First-principles data

## wurtzite aluminum nitride (P6₃mc, hexagonal), vacancy–Sc complex (V_Al–Sc_Al), charge 0, spin 3/2, about Cs symmetry, nucleus: Al with 4 N at 1.87 to 1.89 Å, 1.87 Å from the atom with the most spin, mean of 2 alike, the higher in isotropic coupling's size of 2 such
PBEsol on HSE06 geometries results
remark: the sign means little, as η is near 1
²⁷Al quadrupolar coupling constant: 2.71 MHz

## alpha-alumina (R3̄c, rhombohedral), O–La complex (Oᵢ–La_Al), charge -1, spin 1/2, about C1 symmetry, nucleus: Al with 6 O at 1.82 to 2.18 Å, 1.85 Å from the atom with the most spin
PBEsol on HSE06 geometries results
remark: this charge is never the stable one
²⁷Al quadrupolar coupling constant: 7.31 MHz
spin-up minus spin-down electron count in the atom's Voronoi cell: -0.005 electrons